Simulation summary

According to r2SCAN+rVV10, an inhibitor layer of pinacolborane (bound by HBpin → HBpin*) on TiN (100), bare (surface cell area 1.78 nm²) (remark: this method missed its lab check on layers' densities and losses; its electronic state is in doubt) has a ΔE per molecule added, θ = 0 → 0.6 nm⁻² of -1.75 eV.
At the transition-state theory on ωB97M-V//r2SCAN+rVV10 level, the reaction [C4H9S]* + Hf(NMe2)4 → NMe2* + [C4H9S]Hf(NMe2)3 (Hf(NMe2)4 = tetrakis(dimethylamido)hafnium) at a full inhibitor layer of butanethiol (bound by BuSH → C4H9S* + H*; 0.8 per nm²) on bare amorphous HfO2 (1.19 nm² cell, gas at 10 Pa) (remark: not checked against measurements; in the adsorbed product the ligand only bridges to the surface; one patch of a glass that a learned potential made; with estimated vibrations) shows an Arrhenius-form activation energy for release of the gaseous product from the surface at 250 °C of 1.64 eV and a log10 of the desorption rate constant of the gaseous product in s⁻¹ at 250 °C of 6.6.
At the r2SCAN+rVV10 level, the reaction Ir(MeCp)(chd) → C12H14Ir* + H* (by C-H scission; Ir(MeCp)(chd) = (1,3-cyclohexadiene)(methylcyclopentadienyl)iridium) on bare Ru(0001) (1.01 nm² cell) (remark: this method missed its lab check on barriers; a higher saddle may lie on the way; crowded by its periodic images) shows a ΔETS (vs. separated reactants) of -2.59 eV.
According to transition-state theory on rev-vdW-DF2//r2SCAN+rVV10, the reaction O-H* + Ru(EtCp)2 → O-Ru(EtCp)* + EtCpH (Ru(EtCp)2 = bis(ethylcyclopentadienyl)ruthenium) at a full inhibitor layer of phenylphosphonic acid (bound by PhPO3H2 + OH* → PC6H6O3* + H2O; 3.4 per nm²), less one molecule per cell, on a-SiO2 (4.1 OH/nm²) (surface cell area 1.45 nm², p = 10 Pa) (remark: not checked against measurements; from a constrained structure, not a true saddle; one patch of a glass that a learned potential made; the separated products may be too high; the slab has a lower form; with estimated vibrations) has a log10 of the site-normalised net rate (s⁻¹) at 150 °C, parallel reactions not considered of -26.1, a log10 of the site-normalised net rate (s⁻¹) at 250 °C, parallel reactions not considered of -21.8 and a log10 of the site-normalised net rate (s⁻¹) at 350 °C, parallel reactions not considered of -18.8.